Task: estimate the mBEEF result for Pt3SSe3Te2 (space group Cm).
Answer: calculated band gap 0.00 eV

Q: What does GW (G₀W₀@r2SCAN) give for gallium chloride (GaCl3) (space group P21/c) (at 8 gigapascals)?
A: The calculated band gap is 5.48 eV.

Q: What does r2SCAN+D3(BJ)-ATM give for C3H7NO2Se (space group P212121) (fixed C3H7NO2S cell)?
A: The calculated band gap is 4.67 eV.

Q: What does DFT-HSE06 give for Hf2V3Rh intermetallic (space group R-3m) ((0001) biaxial strain, ε∥ = +1%, ε⊥ = 0)?
A: The calculated band gap is 0.00 eV.

Task: estimate the HSEsol result for C4H12Br4FeAs (space group F-43m) (at 1 gigapascals).
Answer: calculated band gap 3.06 eV

Task: estimate the AM05 result for Co3CuInSn (space group P3m1).
Answer: calculated band gap 0.00 eV

Q: What does DFT-HSE06 give for CuV2O6 (space group P-1) (-0.8% biaxial strain in the (001) plane)?
A: The calculated band gap is 3.50 eV.

Q: What does N12-SX give for cesium magnesium tin phosphide (Cs2MgSnP2) (space group P-4m2)?
A: The calculated band gap is 0.00 eV.

Task: estimate the DFT-PBEsol result for barium iron platinum phosphide (BaFePtP2) (space group F222) (uniaxial strain ∥ [110]: -1.5%).
Answer: calculated band gap 0.00 eV

Q: What does DFT-HSE06 give for M-type LuTaO4 (space group C2/c) (-0.5% biaxial strain in the (001) plane)?
A: The calculated band gap is 5.64 eV.

Task: estimate the GLLB-SC result for lithium tantalum oxide (LiTaO3) (space group Pnma) (at 6 gigapascals).
Answer: calculated band gap 5.52 eV
Experimentally, LiTaO3 (R3c) at ambient pressure has a band gap of 4.7 eV.

Task: estimate the LAK result for In3AlNAs3 (space group P3m1).
Answer: calculated band gap 0.00 eV

Q: What does DD-r2SCANH give for C14H16N2O6 (space group P-1) (at 4 gigapascals)?
A: The calculated band gap is 2.97 eV.

Task: estimate the DFT-HSE06 result for magnesium lanthanum nitride (MgLa3N) (space group Pmmm).
Answer: calculated band gap 0.00 eV

Q: What does DFT-HSE06 give for Cs2TaSBr5 (space group I4mm)?
A: The calculated band gap is 2.97 eV.

Q: What does DFT-HSE06 give for Ti2Co5NiAl4 intermetallic (space group I4/mmm) (uniaxial strain ∥ [001]: +0.5%)?
A: The calculated band gap is 0.00 eV.

Q: What does mBEEF give for WRh3 intermetallic (space group I4/mmm)?
A: The calculated band gap is 0.00 eV.

Task: estimate the HISS result for C7H8N4Te (space group P21) ((010) biaxial strain, ε∥ = -3%, ε⊥ = 0).
Answer: calculated band gap 2.61 eV

Task: estimate the MN12-L result for MgWN2 (space group P63/mmc) (-1% biaxial strain in the (0001) plane).
Answer: calculated band gap 1.49 eV

Q: What does DD-RSH-CAM give for scandium zirconium tantalum oxide (ScZrTaO6) (space group P42nm) (applied [001]–[110] shear of +2.25%)?
A: The calculated band gap is 5.84 eV.

Q: What does sX-LDA give for In2TeSe (space group P3m1)?
A: The calculated band gap is 0.47 eV.

Q: What does DFT-HSE06 give for Li2BaSiO4 (space group I-42m) ((100) in-plane biaxial strain of -2%)?
A: The calculated band gap is 6.47 eV.

Task: estimate the r2SCAN+rVV10 result for NbMo3Se6Te2 (space group P3m1).
Answer: calculated band gap 0.00 eV

Q: What does AK13 give for Ca2MnSbO6 (space group C2/m) (remark: not the ground state)?
A: The calculated band gap is 0.80 eV.

Task: estimate the HISS result for uranium gold phosphide (UAuP2) (space group I4/mmm).
Answer: calculated band gap 0.00 eV

Task: estimate the LAK result for Nb4CoPtAl6 intermetallic (space group P-3m1).
Answer: calculated band gap 0.00 eV

Q: What does DFT-PBEsol give for lanthanum chromium aluminum oxide (La2CrAlO6) (space group P4/mmm) (fixed Ac2CrAlO6 cell)?
A: The calculated band gap is 0.70 eV.

Task: estimate the DFT-r2SCAN result for Li7Ag2 intermetallic (space group P-31m).
Answer: calculated band gap 0.00 eV

Task: estimate the GW (G₀W₀@PBE) result for hexagonal Na2CO3.
Answer: calculated band gap 5.97 eV

Q: What does SCAN give for calcium chromium oxide (CaCrO2) (space group P4/mmm) (remark: not the ground state)?
A: The calculated band gap is 0.00 eV.

Task: estimate the rVV10 result for C10H8Br2Cl2N2Pt (space group P-1).
Answer: calculated band gap 1.88 eV

Task: estimate the DFT-HSE06 result for V2GaC (space group P63/mmc) (-1% biaxial strain in the (0001) plane).
Answer: calculated band gap 0.00 eV